Calculated properties

Q: What does HISS give for the (100) surface of Fe4Ni5 (I4/mmm) (3.8 Å film)?
A: The work function is 3.94 eV.

Q: What does HSE06 give for a (010)-oriented surface of Al<sub>2</sub>BiSbO<sub>8</sub> (No. 65) (9.8 Å film)?
A: The ionization energy is 8.81 eV.

Q: What does PBEsol+DMFT give for a neutral vacant In site in Ti<sub>5</sub>In (No. 189) (36-atom cell)?
A: The largest lasting moment of a d shell in the paramagnet is 0.218 μB and the largest instantaneous moment of a d shell is 1.698 μB.

Q: What does N12 give for a (110)-oriented surface of Rb<sub>3</sub>As<sub>2</sub> (No. 15) (18.9 Å film)?
A: The density of states within about 0.2 eV of the Fermi level is 0.960 states/eV per atom.

Task: estimate the vdW-DF3-opt1 result for MgPt<sub>5</sub>Ag<sub>2</sub> (No. 139) (remark: doubtful: it includes the strain energy of another functional's geometry).
Answer: formation energy -0.28 eV/atom

Task: estimate the HSEsol result for Sc4PdIn3 (P4/mmm).
Answer: density of states within about 0.2 eV of the Fermi level 0.484 states/eV per atom

Task: estimate the r2SCAN result for Mg substituting for Si in β-MoSi2 (P6222) (1 in 18).
Answer: lattice constant a 4.633 Å, lattice constant c 6.545 Å, mean distance from the doped site to its 10 nearest neighbours 2.669 Å and change in volume per atom 1.454 %

Task: estimate the BEEF-vdW result for Zr replacing Hf in HfWSi (No. 62) (1 in 8).
Answer: density of states within about 0.4 eV of the Fermi level 0.403 states/eV per atom

Task: estimate the r2SCAN result for Cd replacing Ru in marcasite-type RuN<sub>2</sub> (1 in 8).
Answer: density of states within about 0.4 eV of the Fermi level 0.344 states/eV per atom

Q: What does r2SCAN give for Nb<sub>8</sub>FeS<sub>9</sub> (No. 160) (far pair)?
A: The lattice constant a is 9.894 Å, the lattice constant c is 19.82 Å and the shortest distance between the two Fe atoms is 3.513 Å.

Q: What does LDA give for a substitutional Cd impurity in rhombohedral Bi (1 in 32) (remark: doubtful: it relaxed to a cell whose proportions differ from the given one's by over 8%)?
A: The substitution energy is 0.62 eV.

Task: estimate the HISS result for a (110)-cut slab of HfZr<sub>2</sub>Ag (about 9 Å thick).
Answer: calculated band gap 0.00 eV

Q: What does r2SCAN give for a (110)-oriented surface of Mn<sub>4</sub>CuAl<sub>5</sub> (No. 123) (7.8 Å film) (remark: doubtful)?
A: The surface energy is 1.63 J/m2.

Q: What does HSE06 give for the (11-20) surface of YScAl2N4 (R3m) (7.8 Å film)?
A: The calculated band gap is 2.13 eV.

Task: estimate the r2SCAN result for the (001) surface of Y2Se3 (Fddd) (6.0 Å film).
Answer: electron affinity 3.07 eV

Task: estimate the HSE06 result for Ti replacing Hf in Hf<sub>2</sub>TaNbGe<sub>2</sub> (No. 71) (1 in 10).
Answer: density of states within about 0.4 eV of the Fermi level 0.357 states/eV per atom

Task: estimate the HSE06 result for Rh replacing Pt (site 3 of 3) in a sheet of VPt<sub>3</sub>S<sub>2</sub>Se<sub>6</sub> (11.1% Rh).
Answer: ionization energy 5.96 eV

Q: What does optB88-vdW give for a (001)-oriented surface of RuPt<sub>2</sub> (No. 139) (11.7 Å film) (remark: doubtful: it includes the strain energy of another functional's geometry)?
A: The surface energy is 1.94 J/m2.

Task: estimate the mBEEF result for a neutral vacant P site (next to 4 Sc, 4 Ti and 1 Zr) in ScZrTi<sub>2</sub>P<sub>2</sub> (No. 107) (30-atom cell, from the pure elements) (remark: doubtful: it includes the strain energy of another functional's geometry).
Answer: formation energy 4.80 eV

Q: What does HSE06 give for a 2D form of In<sub>2</sub>Sb<sub>4</sub>Se<sub>4</sub>Te<sub>5</sub> (remark: doubtful)?
A: The electron affinity is 4.68 eV.

Q: What does PBEsol give for In substituting for Ge (9-fold site) in Y5Ge3 (Fmmm) (1 in 12)?
A: The substitution energy is 1.28 eV.

Q: What does r²SCAN+SOC give for a neutral Si-on-Te antisite (next to 2 Cu and 2 Si) in Cu<sub>2</sub>SiTe<sub>3</sub> (No. 8) (30-atom cell, from the pure elements) (remark: doubtful: it includes the strain energy of another functional's geometry)?
A: The formation energy is 1.06 eV.

Task: estimate the LDA result for the (110) surface of ZrAu2 (I4/mmm) (12.5 Å film) (remark: doubtful: it includes the strain energy of another functional's geometry).
Answer: surface energy 1.69 J/m2

Task: estimate the PBEsol result for C replacing P (site 1 of 6) in InAlP<sub>2</sub> (No. 6) (1 in 12).
Answer: substitution energy 3.05 eV